DFT results

Formula & Symmetry & System & Functional & Remark & Result \\
\hline
Nb$_4$N$_5$ & No. 87 & dilute Cu impurity & r²SCAN & it replaces Nb & enthalpy of solution at saturation 1.28 eV; solute misfit volume 0.5 Å³ per solute atom \\
TaMoN & No. 129 & dilute Si impurity & r²SCAN & it replaces Mo & enthalpy of solution at saturation 2.30 eV; solute misfit volume -2.1 Å³ per solute atom \\
NiPtZn3Sn2 & P63/mmc & dilute Sc solute & r²SCAN & it replaces Sn & enthalpy of solution at saturation 0.67 eV; solute misfit volume -0.5 Å³ per solute atom \\
Ti3TaN4 & Pm-3m & dilute Sb solute & r²SCAN & it replaces Ta & enthalpy of solution at saturation 5.28 eV; solute misfit volume 5.1 Å³ per solute atom \\
tetrapalladium sulfide & No. 114 & dilute Co impurity & r²SCAN & it replaces Pd & enthalpy of solution at saturation 0.59 eV; solute misfit volume -2.3 Å³ per solute atom; μ$_{solute}$ 2.0 μ_B \\
La4Rh3 & I-43d & dilute Mn solute & r²SCAN & it replaces La & enthalpy of solution at saturation 0.96 eV; solute misfit volume -16.4 Å³ per solute atom; μ$_{solute}$ 4.2 μ_B \\
cobalt distannide & No. 140 & dilute Zr impurity & r²SCAN & it replaces Sn & enthalpy of solution at saturation 0.38 eV; solute misfit volume -0.4 Å³ per solute atom \\
ScAu & No. 221 & dilute Cu impurity & r²SCAN & it replaces Au & enthalpy of solution at saturation -0.01 eV; solute misfit volume -3.8 Å³ per solute atom \\